Within WC, a (10-10) slab of Mn3Cr2V4 (P-3m1, trigonal) (13.9-Å-thick slab) (remark: doubtful: it includes the strain energy of another functional's geometry) is found to have a surface energy of 3.8 J/m².
Within mBEEF, the (001) surface of LaPdIn2 (Cmcm) (14.9 Å film) (remark: doubtful: it includes the strain energy of another functional's geometry) is found to have a surface energy of 1.0 J/m².
Within HISS, a (10-10) slab of Fe3La2 (P-3m1, trigonal) (10.5-Å-thick slab) (remark: doubtful: it includes the strain energy of another functional's geometry) is found to have a surface energy of 1.0 J/m².
A (100) slab of Ni6PdPt2 (P42/mnm, tetragonal) (11.5-Å-thick slab) was studied in EAM (force field), where its surface energy equals 2.5 J/m².
A (110) slab of NiNaRb2F6 (Fm-3m, cubic) (11.8-Å-thick slab) was studied in DFT (PBEsol) (remark: doubtful), where its surface energy equals 0.4 J/m².
A (11-20) slab of Cd4MgTe5 (R3m, rhombohedral) (4.6-Å-thick slab) was studied in r2SCAN meta-GGA, where its surface energy equals 0.2 J/m².
A (110) slab of GaRu2W (P4/mmm, tetragonal) (6.3-Å-thick slab) was studied in DFT-LDA (remark: doubtful: it includes the strain energy of another functional's geometry), where its surface energy equals 2.6 J/m².
A (10-11) slab of Zr4Hf2Sc (R-3m, rhombohedral) (8.2-Å-thick slab) was studied in HSE06 hybrid DFT (remark: doubtful: it includes the strain energy of another functional's geometry), where its surface energy equals 1.8 J/m².